Ca2Ag2Te2ICl (space group C2/m) | LDA (remark: doubtful: it includes the strain energy of another functional's geometry) | energy of mixing from CaAgTeI and CaAgTeCl in the R-3m structure: 20.44 meV/atom
Ca4Ag4Te4I3Cl (space group Cm) | LDA (remark: doubtful: it includes the strain energy of another functional's geometry) | energy of mixing from CaAgTeI and CaAgTeCl in the R-3m structure: 14.97 meV/atom